DFT results

monoclinic Ga₅Al₃P₂As₆ (Pm), Vac_Al⁰ defect (site 1 of 3), 32-atom cell; r²SCAN (remark: doubtful: the moment doesn't fit the electron count, so bands are partly filled on this k-mesh); total spin magnetic moment of the cell 0.672 μB; maximum spin magnetic moment on a single atom 0.326 μB
trigonal Na₂ThAs₂ (P3̄m1), Vac_Th⁰ defect, 45-atom cell; PBEsol+SOC (remark: doubtful: the moment doesn't fit the electron count, so bands are partly filled on this k-mesh); total spin magnetic moment of the cell 3.219 μB; maximum spin magnetic moment on a single atom 0.162 μB; largest single-atom μ_orb (magnitude) 0.004 μB
monoclinic Cd₆S₅Se (Cm), Vac_Cd⁰ defect (site 3 of 6), 36-atom cell; r²SCAN (remark: doubtful: the moment doesn't fit the electron count, so bands are partly filled on this k-mesh); total spin magnetic moment of the cell 1.248 μB; maximum spin magnetic moment on a single atom 0.215 μB
trigonal InGa₂Al₃P₆ (P3m1), Ga_P⁰ defect (next to 4 Ga), 48-atom cell; WC (remark: doubtful); total spin magnetic moment of the cell 0.000 μB
tetragonal LiMnSb (P4/nmm), Hᵢ⁰ defect, 24-atom cell; MS2; total spin magnetic moment of the cell 1 μB; maximum spin magnetic moment on a single atom 4.123 μB
monoclinic Bi₃SbS₃Te₃ (Cm), Cuᵢ⁰ defect, 30-atom cell; LDA (remark: doubtful); total spin magnetic moment of the cell 0.011 μB; maximum spin magnetic moment on a single atom 0.001 μB
monoclinic In₃GaAl₂P₆ (Cm), Vac_P⁰ defect (site 6 of 6), 36-atom cell; WC (remark: doubtful); total spin magnetic moment of the cell 0.001 μB; maximum spin magnetic moment on a single atom 0.000 μB
monoclinic UI₂O₈ (P2₁/c), P_O defect (site 2 of 4), 1 in 32; r²SCAN; total spin magnetic moment of the cell 1 μB; maximum spin magnetic moment on a single atom 0.534 μB